Simulation summary

Q: What does vdW-DF-C09 give for a neutral Sn-on-Se antisite (next to 3 Sn) in SnGeSe4 (space group P-3m1) (24-atom cell)?
A: The DOS within ~0.4 eV of EF is 0.362 states/eV per atom.

Q: What does PBEsol give for InBP2 (space group R3m)?
A: The DOS within ~0.4 eV of EF is 0.096 states/eV per atom.

Task: estimate the PBEsol result for a neutral O interstitial defect in L12 Pt3Pb (32-atom simulation cell).
Answer: DOS within ~0.4 eV of EF 0.442 states/eV per atom

Q: What does rev-vdW-DF2 give for Ga incorporated on the Pt sublattice (next to 3 S and 3 Te) in Pt2S2SeTe (space group P3m1) (with 25% gallium) (remark: doubtful: the average over energy may be far from the value at the Fermi level itself, and can even change the other way)?
A: The DOS within ~0.4 eV of EF is 0.262 states/eV per atom.

Task: estimate the PBEsol result for Fe incorporated on the Ni sublattice (site 1 of 2) in cobalt nickel silicide CoNi3Si8 (space group Cmmm) (on 1 of 6 sublattice sites).
Answer: DOS within ~0.4 eV of EF 0.203 states/eV per atom

Q: What does GFN1-xTB (tight binding) give for SiGe2C (space group P-4m2)?
A: The DOS within ~0.4 eV of EF is 0.129 states/eV per atom and the mixing enthalpy with respect to P-4m2 Ge3C and P-4m2 Si3C is 204.1 meV atom⁻¹.

Q: What does r2SCAN give for a neutral Ti antisite on the Hf site in hafnium zirconium titanium nitride HfZrTiN3 (space group Imm2) (30-atom simulation cell)?
A: The DOS within ~0.4 eV of EF is 0.398 states/eV per atom.

Task: estimate the r2SCAN result for N incorporated on the O sublattice (1-fold site) in vanadium molybdenum oxide VMoO5 (space group P4/n) (with 10% nitrogen).
Answer: DOS within ~0.4 eV of EF 0.044 states/eV per atom, near-EF spin polarization 48.44 %, total spin moment ms of the cell 1 μB and largest single-site spin moment (m_max) 0.887 μB